Computed values

We ran PBEsol on La₂YNi₂ (Cmmm, orthorhombic) and found that its isotropic aggregate V_P is 3.413 km/s, its speed of sound (shear waves, polycrystal) is 1.545 km/s and its Θ_D (elastic) is 180.4 K.
We ran AM05 on Nb₂W₅ (R3̄m, rhombohedral) (+1% biaxial strain in the (0001) plane) and found that its D(E) averaged from about 0.2 eV below to about 0.2 eV above E_F is 0.380 states/eV per atom, its E(ε) − E(0) is 4.256 meV per atom and its mean in-plane stress σ_∥ (positive = tensile) is 4.417 GPa.
We ran PBEsol on V₂O₃ (Immm, orthorhombic) and found that its λ_e-ph is 0.440 and its electron mean free path λ (300 K) is 3.523 nm.
When CGe₂Si₅ (I4̄2m, tetragonal) (+2.25% shear strain between [110] and [001]) is calculated with PET-OMat-S+D3(BJ) (machine-learned potential) (remark: without LO-TO splitting), the highest-frequency Γ mode without LO–TO splitting is 676 1/cm.
We ran HSE06+BSE on BiInO₂S (P4mm, tetragonal) and found that its index of refraction at 589 nm (excitons included) is 2.906.
When Ba₃Se₂Te (P3̄m1, trigonal) is calculated with LDA, the min. optical phonon freq. at Γ (imag. as negative) is 61.34 1/cm.
We ran optB88-vdW on ordered Cs₀.₅Rb₀.₅VP₂ (F4̄3m, cubic) and found that its D(E) averaged from about 0.2 eV below to about 0.2 eV above E_F is 0.495 states/eV per atom, its G_VRH is 2.27 GPa, its Hill Young's modulus E_H is 6.69 GPa, its C11 is 46.80 GPa, its C12 is 45.46 GPa and its C44 is 4.79 GPa.
When NbBS (R3̄m, rhombohedral) is calculated with rVV10, the V/N is 14.3 Å³/atom.